DFT results

monoclinic HfO$_{2}$ (#14), H interstitial paired with C on the O site, 3-fold Hf-coordinated O site, mean distance 2.08 Å, total magnetic moment 0 μB for q = +1 and 1 μB for q = 0 / HSE06 (remark: it has rearranged away from the named sites; a lower electronic state was found; one charge is never the lowest (negative U); such values missed their lab check) / energy released on relaxing charge state +1 from the equilibrium geometry of charge state 0 to its own: 2.35 eV